Q: What does DFT-PBEsol give for a thin (001)-oriented layer of FeF2 (about 10 Å thick, with H for the outermost F)?
A: The thickness d from the bottommost to the topmost atom is 8.053 Å and the first-neighbor distance from a substitutional site to the film's host atoms is 1.771 Å.

Q: What does DFT (r2SCAN) give for the Sn(Bi) defect in a sheet of SiBiTe3 (16.7% Sn)?
A: The thickness d from the bottommost to the topmost atom is 3.998 Å, the doped-site bond distance d_avg, averaged over the 6 nearest neighbours is 3.116 Å and the ΔA_atom/A_atom is -0.626 %.

Q: What does DFT (r2SCAN) give for the neutral Vac(Mn) defect in a sheet of MnAsSe4 (36-atom cell)?
A: The thickness d from the bottommost to the topmost atom is 3.000 Å, the average nearest-neighbor outward relaxation at the defect site is 0.154 Å and the max. displacement of host atoms is 0.251 Å.

Q: What does DFT-PBEsol give for the neutral Pd(Ni) defect in a sheet of NiPdTaTe3 (36-atom cell)?
A: The thickness d from the bottommost to the topmost atom is 4.079 Å, the average nearest-neighbor outward relaxation at the defect site is 0.070 Å and the max. displacement of host atoms is 0.233 Å.

Q: What does DFT (r2SCAN) give for the neutral Vac(Br) defect (4-fold site) in a sheet of Y2OBr2 (20-atom cell)?
A: The thickness d from the bottommost to the topmost atom is 6.768 Å, the average nearest-neighbor outward relaxation at the defect site is 0.024 Å and the max. displacement of host atoms is 0.122 Å.

Task: estimate the DFT-PBEsol result for a neutral Se-on-In antisite in a sheet of InSb2Se (36-atom cell).
Answer: thickness d from the bottommost to the topmost atom 5.441 Å, average nearest-neighbor outward relaxation at the defect site 0.246 Å and max. displacement of host atoms 0.248 Å

Q: What does DFT (r2SCAN) give for the neutral Si(Te) defect in a sheet of Si2Te3 (30-atom cell)?
A: The thickness d from the bottommost to the topmost atom is 3.735 Å, the average nearest-neighbor outward relaxation at the defect site is -0.220 Å and the max. displacement of host atoms is 0.230 Å.

Q: What does hybrid DFT (HSE06) give for the Ce(Th) defect in a sheet of Th2S2SeH2 (12.5% Ce)?
A: The thickness d from the bottommost to the topmost atom is 7.251 Å, the doped-site bond distance d_avg, averaged over the 3 nearest neighbours is 2.271 Å and the ΔA_atom/A_atom is -0.710 %.

Q: What does hybrid DFT (HSE06) give for S substituting for Se (site 1 of 3) in a sheet of W2Se3Te (5.56% S)?
A: The thickness d from the bottommost to the topmost atom is 3.749 Å, the doped-site bond distance d_avg, averaged over the 3 nearest neighbours is 2.384 Å and the ΔA_atom/A_atom is -0.356 %.

Q: What does r²SCAN+D3(BJ) give for a 2D sheet of H2P2ZrO6 [P-3] (2 layers)?
A: The thickness d from the bottommost to the topmost atom is 11.53 Å.

Task: estimate the DFT-PBEsol result for the neutral Ga(B) defect in a sheet of GaBNP (32-atom cell).
Answer: thickness d from the bottommost to the topmost atom 3.715 Å and max. displacement of host atoms 0.539 Å

Task: estimate the HSE06+D3 result for a 2D sheet of NaH2I [P21/m] (3 layers) (remark: doubtful: the cell may not be fully relaxed).
Answer: thickness d from the bottommost to the topmost atom 27.27 Å and average layer-to-layer distance 9.554 Å